Relaxed structures from a DFT study of an N vacancy near the interface of SiO2 on the polar faces of Al0.25Ga0.75N

They can include metastable forms and reference structures, such as a clean host or a free molecule. Learned potentials proposed many of the starting structures, and made any amorphous part.

A periodic cell (Al20Ga59H6N74O73Si33, net moment 1 μB), relaxed in HSE06:
265
Lattice="11.4786 0 0 -0.4415 11.4701 0 0.8757 -0.6175 24.9292" pbc="T T T"
N 8.502 7.192 0.499
N 2.307 8.853 0.463
N 4.632 11.077 0.602
N 9.409 4.166 0.698
N 3.301 5.73 0.727
N 0.168 6.456 0.721
N 5.428 7.949 0.704
N 6.246 4.907 0.752
N 1.891 0.426 0.881
N 10.381 1.144 0.949
N 7.234 1.911 0.884
N 1.038 3.401 0.862
N 10.764 9.579 0.865
N 7.79 10.336 0.865
N 4.142 2.707 0.96
Ga 10.302 7.726 1.244
Ga 4.1 9.317 1.234
Ga 3.754 0.86 1.324
Ga 8.036 5.42 1.256
Ga 1.928 7.047 1.276
Ga 7.227 8.525 1.32
Al 1.062 10.08 1.3
Ga 6.796 0.094 1.374
Ga 9.021 2.403 1.423
Ga 2.792 3.987 1.425
Ga 11.16 4.709 1.35
Al 5.026 6.187 1.381
Al 0.602 1.662 1.476
Ga 5.921 3.183 1.502
Al 9.493 10.867 1.457
N 8.048 5.467 3.244
N 10.283 7.737 3.222
N 4.113 9.252 3.237
N 1.112 10.005 3.219
N 6.772 0.1 3.324
N 3.737 0.877 3.291
N 0.641 1.652 3.339
N 11.176 4.703 3.295
N 5.015 6.238 3.28
N 1.978 7.033 3.26
N 7.168 8.5 3.267
N 9.447 10.808 3.329
N 8.986 2.415 3.365
N 5.93 3.223 3.411
N 2.81 4.021 3.356
Ga 1.975 0.348 3.902
Ga 10.338 1.135 3.944
Ga 4.134 2.682 3.925
Ga 1.038 3.45 3.948
Ga 9.398 4.223 3.93
Al 6.332 4.996 3.915
Al 3.269 5.771 3.904
Ga 0.172 6.495 3.879
Ga 8.522 7.238 3.899
Al 5.43 8.009 3.87
Al 2.391 8.776 3.891
Ga 10.791 9.516 3.872
Ga 7.66 10.29 3.933
Ga 7.22 1.883 3.976
Ga 4.566 11.049 3.954
N 4.137 2.72 5.846
N 6.344 5.002 5.809
N 3.24 5.786 5.805
N 5.422 8.049 5.778
N 2.407 8.752 5.814
N 10.783 9.527 5.82
N 1.974 0.36 5.854
N 10.339 1.12 5.881
N 7.201 1.845 5.912
N 1.004 3.451 5.88
N 9.448 4.221 5.877
N 0.191 6.46 5.853
N 8.533 7.263 5.852
N 7.617 10.328 5.893
N 4.57 11.047 5.926
Ga 2.787 3.991 6.429
Al 1.931 6.998 6.419
Al 6.743 0.099 6.509
Ga 0.643 1.626 6.483
Ga 8.994 2.4 6.459
Ga 5.92 3.214 6.457
Al 11.191 4.701 6.451
Ga 8.094 5.479 6.514
Ga 5.021 6.267 6.49
Ga 10.313 7.755 6.461
Ga 7.179 8.519 6.5
Al 4.142 9.271 6.459
Ga 1.07 10.046 6.452
Ga 9.433 10.789 6.455
Ga 3.708 0.95 6.595
N 11.192 4.649 8.336
N 1.927 6.956 8.322
N 6.693 0.097 8.408
N 0.716 1.544 8.432
N 8.993 2.364 8.378
N 5.897 3.235 8.414
N 2.807 3.952 8.367
N 10.284 7.761 8.409
N 4.188 9.171 8.361
N 1.066 10.066 8.416
N 9.432 10.76 8.392
N 8.052 5.44 8.467
N 5.077 6.234 8.485
N 7.143 8.475 8.465
Al 4.137 2.732 8.837
Ga 0.123 6.449 8.933
Ga 2.391 8.746 8.918
Ga 10.336 1.085 8.972
Ga 7.21 1.887 9.013
Ga 1.049 3.377 9.026
Ga 9.423 4.151 9.012
Ga 3.287 5.703 9.014
Ga 7.635 10.283 9.005
Al 2.007 0.291 9.077
Al 6.338 4.951 9.123
Ga 8.523 7.236 9.105
Al 5.438 7.987 9.15
Ga 10.773 9.525 9.078
Ga 4.443 11 9.069
N 4.092 2.645 10.674
N 10.314 1.1 10.873
N 9.441 4.088 10.922
N 0.162 6.467 10.858
N 2.371 8.661 10.856
N 7.706 10.275 10.921
N 2.002 0.363 11.013
N 7.266 1.895 10.959
N 1 3.292 10.97
N 3.213 5.696 10.997
N 8.539 7.225 11.047
N 6.313 4.905 11.082
N 5.354 8.046 11.142
N 10.84 9.562 11.078
N 4.563 10.971 11.091
Al 1.883 6.926 11.164
Ga 6.812 0.095 11.526
Ga 3.822 0.952 11.483
Al 9.031 2.351 11.542
Ga 5.82 3.05 11.525
Ga 11.204 4.655 11.514
Ga 9.445 10.814 11.534
Al 0.558 1.523 11.552
Ga 2.769 3.851 11.591
Ga 1.191 10.017 11.595
Ga 8.165 5.385 11.653
Ga 10.34 7.719 11.734
Ga 7.224 8.527 11.684
Al 3.952 9.29 11.673
Ga 4.979 6.19 11.791
O 5.052 2.003 12.996
H 2.899 3.714 13.108
O 2.644 9.7 13.115
O 11.727 0.934 13.168
O 9.332 2.118 13.231
O 6.987 -0.018 13.299
O 11.378 5.124 13.252
H 10.55 7.83 13.253
O 8.69 5.233 13.37
O 7.509 8.931 13.448
O 4.973 6.046 13.62
O 9.101 11.024 13.736
Si 10.31 1.066 13.944
Si 7.506 10.42 14.039
Si 10.077 5.218 14.181
Si 5.19 2.27 14.614
O 3.264 7.682 14.649
Si 2.986 9.26 14.69
O 6.366 3.403 14.767
O 4.373 10.037 14.899
Si 4.131 6.342 14.959
O 3.718 2.705 15.125
O 10.159 3.987 15.217
O 2.988 5.21 15.213
O 10.081 6.531 15.165
O 5.585 1.005 15.521
O 10.636 1.444 15.478
O 6.904 10.471 15.553
O 1.151 3.222 15.683
Si 2.682 3.737 15.809
O 1.875 9.536 15.829
Si 5.357 10.912 15.837
O 7.74 5.57 15.887
Si 11.065 2.936 16.004
Si 7.111 4.056 16.061
O 5.032 6.55 16.33
Si 8.936 6.645 16.281
O 8.631 8.241 16.52
O 10.911 9.631 16.648
O 8.13 2.995 16.727
O 5.922 4.249 17.148
Si 0.956 9.381 17.17
Si 9.463 9.37 17.349
O 4.87 10.576 17.333
O 2.974 3.788 17.375
O 10.614 3.035 17.567
O 8.602 10.72 17.622
Si 5.581 5.743 17.662
O 9.454 6.154 17.735
O 1.072 7.929 17.924
Si 9.059 2.947 18.064
O 1.415 10.532 18.234
O 6.91 6.258 18.488
Si 3.12 4.598 18.741
O 4.381 5.619 18.726
O 9.867 8.898 18.847
Si 5.359 -0.465 18.89
Si 8.46 0.019 18.946
O 8.862 1.568 18.857
Si 8.421 5.757 18.917
O 1.817 5.529 18.97
O 4.482 0.885 19.106
O 8.572 4.145 19.057
O 6.888 -0.094 19.155
Si 1.377 7.053 19.281
Si 1.672 -0.388 19.761
O 3.372 3.415 19.796
O 4.431 9.727 19.78
O 2.101 1.155 19.976
O 2.609 7.788 20.019
Si 3.58 1.841 20.073
Si 9.941 9.831 20.179
O 11.176 10.86 20.178
O 8.904 6.474 20.276
O 11.572 6.883 20.275
O 8.646 10.773 20.257
Si 3.261 9.092 20.714
O 2.122 10.233 20.801
Si 10.175 7.117 21.05
O 10.027 8.709 21.315
O 4.346 1.891 21.49
O 5.802 -0.24 22.105
O 3.64 8.661 22.239
Si 5.25 1.174 22.596
O 10.087 6.468 22.563
O 5.367 4.226 23.23
O 6.153 8.655 23.181
O 11.483 4.303 23.303
O 1.567 7.327 23.271
O 10.223 1.933 23.396
O 6.435 1.964 23.373
O 8.789 4.111 23.399
O 2.77 4.722 23.354
O 7.404 6.275 23.415
O 1.559 0.886 23.525
Ga 6.034 10.393 23.543
O 8.219 -0.548 23.594
O 4.685 6.636 23.563
O 8.74 8.347 23.588
Si 2.714 8.392 23.564
O 10.348 10.359 23.649
O 4.136 0.673 23.74
Ga 7.025 3.735 23.73
Ga 1.208 5.584 23.696
Si 8.96 6.762 23.689
O 2.032 9.878 23.686
Si 10.219 3.476 23.811
Ga 11.293 0.603 23.898
Si 4.218 5.099 23.856
Si 6.158 7.256 23.858
Si 8.876 9.87 24.026
Si 2.732 -0.042 24.053
H 8.08 1.255 24.79
H 1.935 2.756 24.768
H 11.586 9.064 24.775
H 5.113 2.122 24.877

A periodic cell (Al20Ga59H6N74O73Si33, charge -1), relaxed in HSE06:
265
Lattice="11.4786 0 0 -0.4415 11.4701 0 0.8757 -0.6175 24.9292" pbc="T T T"
N 2.301 8.861 0.443
N 8.501 7.2 0.493
N 4.629 11.078 0.579
N 9.404 4.17 0.677
N 6.247 4.916 0.725
N 3.299 5.739 0.696
N 0.164 6.458 0.699
N 5.429 7.954 0.678
N 1.029 3.399 0.839
N 7.788 10.339 0.845
N 1.884 0.427 0.861
N 10.381 1.149 0.936
N 7.237 1.914 0.855
N 4.139 2.714 0.937
N 10.763 9.582 0.853
Ga 8.035 5.425 1.246
Ga 10.302 7.729 1.237
Ga 4.096 9.318 1.217
Ga 3.748 0.864 1.304
Ga 11.156 4.71 1.336
Ga 1.924 7.051 1.259
Ga 7.222 8.532 1.312
Al 1.059 10.086 1.3
Ga 6.794 0.1 1.355
Ga 9.019 2.406 1.412
Ga 2.783 3.994 1.394
Al 5.023 6.191 1.361
Al 9.489 10.871 1.445
Al 0.603 1.662 1.474
Ga 5.924 3.186 1.472
N 8.043 5.467 3.225
N 1.967 7.033 3.237
N 10.277 7.735 3.208
N 4.102 9.246 3.208
N 1.106 10.011 3.212
N 6.769 0.103 3.295
N 3.735 0.88 3.259
N 0.642 1.646 3.331
N 8.983 2.413 3.349
N 2.793 4.03 3.314
N 11.167 4.701 3.276
N 5.006 6.237 3.256
N 7.157 8.502 3.253
N 9.438 10.809 3.312
N 5.938 3.227 3.371
Ga 1.988 0.354 3.924
Ga 10.336 1.133 3.938
Ga 4.131 2.697 3.877
Ga 1.033 3.447 3.937
Ga 9.391 4.22 3.922
Al 6.325 4.995 3.898
Al 3.258 5.768 3.886
Ga 0.164 6.491 3.869
Ga 8.512 7.238 3.886
Al 5.417 8.008 3.857
Al 2.381 8.773 3.878
Ga 10.781 9.519 3.862
Ga 7.65 10.293 3.924
Ga 4.561 11.048 3.928
Ga 7.212 1.883 3.963
N 4.14 2.767 5.761
N 6.338 5.006 5.785
N 3.224 5.784 5.783
N 0.175 6.447 5.839
N 8.514 7.257 5.831
N 5.401 8.04 5.762
N 2.39 8.738 5.793
N 10.763 9.521 5.8
N 2.009 0.363 5.872
N 10.335 1.112 5.867
N 7.189 1.838 5.896
N 0.992 3.442 5.862
N 9.435 4.212 5.864
N 7.602 10.324 5.878
N 4.576 11.022 5.87
Ga 5.904 3.217 6.441
Ga 2.782 3.979 6.405
Al 11.179 4.682 6.446
Al 1.916 6.986 6.41
Ga 10.294 7.744 6.443
Al 4.12 9.272 6.431
Ga 1.056 10.044 6.441
Ga 9.415 10.786 6.446
Al 6.715 0.091 6.494
Ga 0.65 1.606 6.486
Ga 8.985 2.387 6.455
Ga 8.08 5.471 6.505
Ga 5.004 6.257 6.476
Ga 7.159 8.513 6.484
Ga 3.803 1.007 6.633
N 2.802 3.9 8.343
N 11.17 4.616 8.328
N 1.911 6.915 8.313
N 4.142 9.213 8.345
N 6.613 0.068 8.395
N 0.681 1.517 8.423
N 8.97 2.338 8.372
N 5.906 3.256 8.394
N 10.231 7.711 8.382
N 7.104 8.46 8.445
N 0.965 9.948 8.381
N 9.377 10.749 8.38
N 8.03 5.421 8.454
N 5.047 6.229 8.47
Al 4.153 2.651 8.76
Ga 0.091 6.42 8.914
Ga 2.345 8.718 8.903
Ga 10.322 1.063 8.982
Ga 7.173 1.871 8.988
Ga 1.04 3.334 9.016
Ga 9.396 4.126 9.012
Ga 3.268 5.65 9.003
Ga 10.692 9.479 9.042
Ga 7.583 10.272 8.991
Al 4.429 10.956 9.031
Ga 2.079 0.198 9.081
Al 6.317 4.946 9.12
Ga 8.478 7.208 9.091
Al 5.393 7.986 9.131
N 4.07 2.575 10.636
N 11.6 6.438 10.836
N 10.254 1.081 10.892
N 7.223 1.859 10.924
N 9.406 4.062 10.93
N 2.308 8.633 10.85
N 7.64 10.254 10.905
N 0.975 3.261 10.962
N 3.184 5.654 10.988
N 8.484 7.189 11.032
N 10.72 9.501 11.036
N 4.522 10.914 10.958
Ga 3.633 0.804 11.132
N 6.281 4.882 11.079
Al 1.847 6.883 11.143
N 5.314 8.019 11.117
N 1.813 0.269 11.189
Ga 6.73 0.077 11.5
Al 8.961 2.326 11.542
Ga 5.782 3.013 11.529
Ga 11.181 4.627 11.505
Ga 1.052 9.932 11.515
Ga 9.371 10.794 11.521
Al 0.481 1.521 11.6
Ga 2.759 3.783 11.576
Ga 8.129 5.358 11.669
Ga 10.276 7.673 11.712
Ga 7.179 8.504 11.667
Al 3.913 9.256 11.675
Ga 4.947 6.168 11.781
O 5.226 2.153 13.07
H 2.916 3.664 13.094
O 11.624 1.119 13.247
O 11.383 5.129 13.237
H 10.525 7.794 13.226
O 2.837 9.504 13.161
O 6.881 -0.138 13.267
O 9.162 2.129 13.256
O 8.705 5.277 13.386
O 7.54 8.892 13.429
O 4.95 6.122 13.619
O 9.052 11.052 13.702
Si 10.194 1.13 13.971
Si 7.486 10.386 14.006
Si 10.097 5.242 14.187
Si 5.29 2.342 14.661
Si 3.081 9.242 14.767
O 6.406 3.515 14.907
Si 4.19 6.311 15.024
O 3.349 7.683 14.971
O 4.395 10.112 15.027
O 3.788 2.679 15.189
O 10.213 4.01 15.225
O 3.037 5.173 15.214
O 10.123 6.546 15.191
O 10.534 1.472 15.52
O 6.966 10.473 15.545
O 5.735 1.072 15.556
O 1.195 3.171 15.697
Si 2.726 3.707 15.825
O 1.871 9.584 15.805
Si 5.446 10.977 15.877
Si 11.096 2.935 16.01
O 7.823 5.572 15.996
Si 7.196 4.063 16.194
Si 9.008 6.667 16.335
O 5.153 6.42 16.365
O 8.675 8.26 16.561
O 10.919 9.696 16.685
O 8.233 2.983 16.795
Si 0.98 9.432 17.158
O 3.01 3.813 17.395
O 6.069 4.204 17.356
Si 9.48 9.406 17.39
O 5.034 10.657 17.4
O 10.71 3.064 17.593
O 8.591 10.734 17.694
Si 5.67 5.716 17.755
O 9.543 6.205 17.794
O 1.09 7.982 17.927
Si 9.169 2.962 18.123
O 1.459 10.577 18.225
O 6.986 6.284 18.573
Si 3.158 4.635 18.752
O 4.433 5.639 18.78
O 8.995 1.59 18.938
O 9.898 8.922 18.883
Si 5.439 -0.392 18.95
Si 8.514 0.061 19.03
O 1.865 5.584 18.955
Si 8.507 5.785 18.968
O 4.514 0.933 19.131
O 8.685 4.174 19.103
O 6.944 0.029 19.289
Si 1.424 7.104 19.273
Si 1.714 -0.347 19.75
O 3.386 3.459 19.824
O 4.498 9.778 19.806
O 2.12 1.201 19.965
O 2.662 7.848 19.995
Si 3.597 1.885 20.085
Si 9.998 9.852 20.212
O 11.223 10.89 20.178
O 8.978 6.502 20.33
O 11.642 6.911 20.298
O 8.699 10.784 20.326
Si 3.31 9.141 20.714
O 2.177 10.289 20.792
Si 10.256 7.144 21.088
O 10.123 8.735 21.35
O 4.347 1.92 21.509
O 5.801 -0.227 22.101
O 3.655 8.689 22.241
Si 5.252 1.184 22.6
O 10.15 6.491 22.599
O 5.374 4.235 23.203
O 1.578 7.33 23.244
O 6.174 8.658 23.15
O 11.497 4.289 23.285
O 2.776 4.738 23.32
O 10.221 1.934 23.377
O 6.44 1.972 23.371
O 8.796 4.115 23.367
O 7.426 6.284 23.395
O 1.558 0.894 23.499
O 4.701 6.643 23.532
Ga 6.034 10.392 23.532
O 8.219 -0.544 23.573
Si 2.711 8.406 23.552
O 8.751 8.356 23.564
O 10.349 10.37 23.638
O 4.133 0.673 23.733
Ga 7.032 3.749 23.713
Ga 1.207 5.588 23.678
Si 8.979 6.775 23.687
O 2.015 9.886 23.66
Si 10.222 3.477 23.793
Si 4.224 5.11 23.828
Si 6.173 7.261 23.834
Ga 11.296 0.612 23.89
Si 2.724 -0.039 24.037
Si 8.878 9.878 24.011
H 1.915 2.744 24.745
H 8.09 1.256 24.761
H 11.588 9.068 24.764
H 5.112 2.13 24.855

A periodic cell (Al20Ga59H6N74O73Si33, charge -1), relaxed in HSE06:
265
Lattice="11.4786 0 0 -0.4415 11.4701 0 0.8757 -0.6175 24.9292" pbc="T T T"
N 2.269 8.865 0.437
N 8.463 7.207 0.499
N 4.589 11.08 0.575
N 9.363 4.177 0.668
N 6.209 4.919 0.722
N 3.264 5.744 0.691
N 0.125 6.467 0.686
N 5.393 7.957 0.676
N 0.991 3.413 0.823
N 10.718 9.587 0.836
N 7.744 10.344 0.838
N 1.841 0.434 0.854
N 10.334 1.156 0.921
N 7.188 1.917 0.855
N 4.096 2.721 0.933
Ga 7.994 5.43 1.243
Ga 1.887 7.055 1.247
Ga 10.262 7.735 1.229
Ga 4.061 9.323 1.217
Ga 3.708 0.87 1.294
Ga 11.115 4.719 1.321
Ga 7.183 8.537 1.309
Al 1.015 10.087 1.275
Ga 6.748 0.103 1.356
Al 0.555 1.677 1.446
Ga 8.971 2.413 1.397
Ga 2.744 4.001 1.391
Al 4.985 6.196 1.357
Al 9.446 10.877 1.43
Ga 5.877 3.192 1.473
N 7.995 5.473 3.221
N 1.928 7.039 3.226
N 10.232 7.741 3.199
N 7.115 8.508 3.247
N 4.063 9.26 3.211
N 1.058 10.006 3.184
N 6.712 0.108 3.299
N 3.682 0.888 3.252
N 0.582 1.67 3.301
N 8.928 2.425 3.333
N 2.753 4.036 3.313
N 11.121 4.713 3.261
N 4.965 6.245 3.252
N 9.391 10.816 3.298
N 5.881 3.233 3.375
Ga 10.735 9.524 3.845
Ga 1.916 0.358 3.862
Ga 10.281 1.146 3.911
Ga 4.079 2.697 3.888
Ga 0.988 3.463 3.92
Ga 9.346 4.229 3.909
Al 6.278 5.001 3.898
Al 3.218 5.778 3.881
Ga 0.124 6.501 3.855
Ga 8.468 7.243 3.879
Al 5.376 8.016 3.854
Al 2.341 8.782 3.864
Ga 7.6 10.3 3.913
Ga 4.502 11.066 3.95
Ga 7.161 1.89 3.957
N 1.883 0.363 5.789
N 10.263 1.129 5.839
N 4.077 2.753 5.785
N 0.947 3.465 5.846
N 6.287 5.004 5.787
N 3.185 5.796 5.776
N 0.139 6.461 5.823
N 8.47 7.26 5.824
N 5.363 8.051 5.756
N 2.352 8.753 5.78
N 10.712 9.526 5.788
N 7.133 1.846 5.888
N 9.391 4.225 5.851
N 7.543 10.331 5.862
N 4.486 11.066 5.911
Ga 0.569 1.636 6.436
Ga 8.923 2.404 6.441
Ga 5.848 3.213 6.44
Ga 2.734 4.001 6.412
Al 11.133 4.704 6.432
Al 1.88 7.002 6.399
Ga 10.251 7.746 6.425
Al 4.086 9.284 6.443
Ga 1.01 10.049 6.398
Ga 9.357 10.8 6.413
Al 6.659 0.101 6.498
Ga 8.033 5.476 6.5
Ga 4.963 6.267 6.48
Ga 7.119 8.52 6.483
Ga 3.59 1.018 6.614
N 11.129 4.652 8.315
N 1.877 6.956 8.299
N 4.148 9.14 8.337
N 9.352 10.767 8.342
N 6.628 0.075 8.389
N 0.625 1.557 8.372
N 8.923 2.364 8.355
N 5.826 3.212 8.394
N 2.751 3.968 8.352
N 7.989 5.423 8.45
N 10.221 7.739 8.364
N 7.094 8.462 8.442
N 1.015 10.061 8.36
N 5.023 6.212 8.469
Al 4.055 2.699 8.802
Al 1.996 0.327 8.918
Ga 10.271 1.086 8.937
Ga 0.077 6.45 8.913
Ga 2.353 8.742 8.887
Ga 7.141 1.861 9.004
Ga 0.994 3.377 8.99
Ga 9.364 4.142 9.006
Ga 3.231 5.703 9.024
Ga 10.68 9.52 8.972
Ga 7.561 10.279 8.991
Al 6.277 4.925 9.121
Ga 8.462 7.216 9.088
Al 5.392 7.962 9.139
Ga 4.384 10.948 9.122
N 4.043 2.594 10.668
N 10.252 1.088 10.839
N 11.596 6.465 10.833
N 2.309 8.675 10.841
N 1.847 0.337 10.857
N 7.227 1.863 10.935
N 0.958 3.286 10.935
N 9.398 4.074 10.921
N 7.637 10.262 10.904
Ga 3.726 0.754 11.028
N 3.163 5.685 11.016
N 8.484 7.196 11.03
N 10.702 9.522 10.959
N 6.275 4.877 11.082
N 5.329 7.982 11.107
Al 1.834 6.928 11.2
N 4.57 10.841 11.226
Ga 1.021 10.006 11.255
Al 0.502 1.52 11.485
Al 8.98 2.329 11.535
Ga 5.784 3.017 11.54
Ga 11.169 4.646 11.493
Ga 9.368 10.808 11.488
Ga 6.751 0.083 11.578
Ga 2.735 3.795 11.596
Ga 8.127 5.364 11.677
Ga 10.273 7.699 11.695
Ga 7.172 8.512 11.663
Ga 4.95 6.165 11.798
Al 3.939 9.178 11.769
O 11.744 0.954 13.112
O 5.289 2.198 13.103
H 2.86 3.682 13.117
O 9.343 2.113 13.22
O 11.403 5.142 13.221
H 10.508 7.859 13.206
O 7.074 0.029 13.331
O 2.949 9.151 13.26
O 8.729 5.265 13.39
O 7.516 8.936 13.418
O 4.977 6.214 13.638
O 9.156 11.007 13.706
Si 10.345 1.065 13.91
Si 7.557 10.417 14.031
Si 10.126 5.225 14.188
Si 5.364 2.355 14.692
Si 3.179 9.173 14.868
O 6.472 3.529 14.959
O 4.375 10.234 15.015
Si 4.319 6.302 15.104
O 3.86 2.684 15.211
O 10.272 3.985 15.216
O 3.127 5.191 15.216
O 10.171 6.526 15.195
O 3.59 7.711 15.346
O 10.721 1.441 15.438
O 5.826 1.102 15.602
O 6.993 10.447 15.559
O 1.278 3.207 15.662
Si 2.805 3.728 15.823
O 1.901 9.535 15.822
Si 5.485 10.996 15.891
Si 11.191 2.918 15.971
O 7.937 5.491 16.068
Si 7.292 3.992 16.256
O 5.341 6.25 16.393
Si 9.088 6.624 16.373
O 8.712 8.208 16.59
O 10.945 9.659 16.7
O 8.342 2.889 16.796
Si 1.01 9.404 17.169
O 3.075 3.83 17.395
Si 9.511 9.362 17.412
O 5.079 10.649 17.413
O 6.214 4.092 17.472
O 10.817 2.99 17.561
O 8.614 10.686 17.712
Si 5.794 5.611 17.823
O 9.658 6.19 17.828
O 1.114 7.969 17.966
Si 9.287 2.891 18.119
O 1.478 10.566 18.224
O 7.098 6.209 18.633
Si 3.22 4.631 18.762
O 4.527 5.593 18.814
O 9.932 8.882 18.906
Si 5.48 -0.388 18.96
Si 8.557 0.027 19.046
O 9.111 1.532 18.956
O 1.938 5.589 18.967
Si 8.629 5.725 18.992
O 4.54 0.926 19.141
O 8.829 4.116 19.093
O 6.984 0.056 19.295
Si 1.481 7.098 19.302
Si 1.73 -0.356 19.743
O 3.401 3.446 19.826
O 4.544 9.785 19.826
O 2.129 1.194 19.949
O 2.723 7.849 20.009
Si 3.606 1.873 20.081
Si 10.03 9.818 20.229
O 11.242 10.872 20.182
O 8.714 10.728 20.345
O 9.077 6.432 20.367
O 11.722 6.886 20.354
Si 3.347 9.154 20.724
O 2.203 10.292 20.786
Si 10.325 7.118 21.127
O 10.178 8.709 21.371
O 4.329 1.917 21.518
O 5.778 -0.227 22.104
O 3.659 8.715 22.264
Si 5.229 1.181 22.608
O 10.178 6.495 22.652
O 6.165 8.657 23.148
O 5.344 4.233 23.201
O 1.568 7.33 23.227
O 11.479 4.271 23.283
O 2.746 4.741 23.316
O 10.177 1.937 23.367
O 6.412 1.971 23.384
O 8.765 4.122 23.356
O 7.41 6.288 23.395
O 1.522 0.897 23.492
O 4.68 6.642 23.525
Si 2.689 8.412 23.548
Ga 6.002 10.387 23.533
O 8.183 -0.537 23.569
O 8.734 8.361 23.551
O 10.312 10.377 23.631
O 4.102 0.667 23.734
Ga 7.003 3.751 23.71
Ga 1.174 5.592 23.665
Si 8.962 6.782 23.692
O 1.974 9.885 23.66
Si 10.188 3.479 23.783
Si 4.194 5.112 23.822
Si 6.151 7.26 23.831
Ga 11.256 0.618 23.874
Si 2.687 -0.037 24.029
Si 8.84 9.883 24.003
H 1.884 2.771 24.729
H 11.538 9.071 24.747
H 8.03 1.258 24.761
H 5.073 2.142 24.851
